At the HSE06 level, Li_Sn in alpha-elemental tin (site fraction 1/32) (remark: doubtful: it includes the strain energy of another functional's geometry) shows a substitution energy of 1.71 eV.
According to r²SCAN, Br_S (site 2 of 3) in BeZn5S3Se3 (Cm, no. 8) (site fraction 1/9) has a substitution energy of 2.34 eV.
According to HSE06, Sr substituting for Ba in BaC2 (C2/c) (1 in 8) has a substitution energy of -0.01 eV.
According to optB88-vdW, Pt_Ga in Ti2GaC MAX phase (site fraction 1/8) (remark: doubtful: it includes the strain energy of another functional's geometry) has a substitution energy of 0.01 eV.
At the PET-OMat-S (machine-learned potential) level, As_Si in scandium palladium aluminum silicide Sc3PdAl3Si2 (P31m, no. 157) (site fraction 1/6) shows a substitution energy of -0.22 eV.
According to r²SCAN, Sn_Ge in Ni5GeSi (P4/mmm, no. 123) (site fraction 1/4) has a substitution energy of 0.47 eV.
At the r²SCAN level, Sn_Ge in cobalt aluminum germanide CoAlGe (P4/nmm, no. 129) (site fraction 1/8) shows a substitution energy of 0.62 eV.
According to SG4, B substituting for Zn in Cu2ZnSiSe4 (Pmn21) (1 in 4) (remark: doubtful: it includes the strain energy of another functional's geometry) has a substitution energy of 2.84 eV.